Calculated properties

With r2SCAN+rVV10, we obtain for a 5-atom Pd cluster on bare Si(100), with buckled dimers (p(2×2)) (lowest form found, unreacted with the surface) (remark: this method missed its lab check; rests on an intact structure that is metastable against reacting with the surface; this method wrongly makes the bulk metal magnetic; the flat form isn't level) an E$_{f}$/atom, referenced to the bulk metal of -0.10 eV. With r2SCAN+rVV10, we obtain for a 5-atom palladium nucleus on the surface of monolayer MoTe$_{2}$ (lowest-energy structure found, unreacted with the surface) (remark: this method missed its lab check; this method wrongly makes the bulk metal magnetic) an E$_{f}$/atom, referenced to the bulk metal of 1.36 eV.